- low quartz SiO2(10-10) with 7.6 vicinal silanols per square nanometre, etch step (*O)3Si(OH) + HF(g) → (*O)2SiF(OH) + *OH (HF breaking the Si-O back bond), simulation cell of 1.31 nm²: rev-vdW-DF2//r2SCAN+rVV10 (remark: not checked against measurements) ΔE_ads prior to reaction (< 0 when bound) -0.63 eV